DFT results

Formula	Symmetry	System	Method	Remark	Substitution energy E$_{sub}$ [eV]
Ge$_{5}$Si$_{3}$	No. 160	Sb substituting for Si (site 1 of 3), substitution level 1/12	DFT (r2SCAN)	doubtful: it includes the strain energy of another functional's geometry	1.03
AlGaAs$_{2}$	No. 1	Sn substituting for Al (site 1 of 3), substitution level 1/6	revTPSS	doubtful: it includes the strain energy of another functional's geometry	1.67
BC8 carbon	-	Al on a lattice site, substitution level 1/32	DFT (LDA)	doubtful: it includes the strain energy of another functional's geometry	5.30
Zr$_{2}$HfS$_{2}$Se$_{2}$Te$_{2}$	No. 5	Ti substituting for Zr (site 1 of 2), substitution level 1/6	r2SCAN+D3(BJ)	-	0.97